- cubic Ir1 Ru1 Sc1 Ta1 (F-43m), Zr incorporated on the Ta sublattice, sublattice concentration 1/8: r²SCAN+SOC substitution energy -0.9 eV